First-principles data

formula, symmetry, theory, density of states within about 0.4 eV of the Fermi energy [states/eV per atom], degree of spin polarisation around EF [%], maximum spin magnetic moment on a single atom [Bohr magnetons]
ZrMoTiTe6, R3, BEEF-vdW, 0.549, -1.42, 1.288